Computed values

IrCoNi2Si8 in P2/m was studied in SevenNet-l3i5 (machine-learned potential), where its E_f equals -0.4 eV atom⁻¹.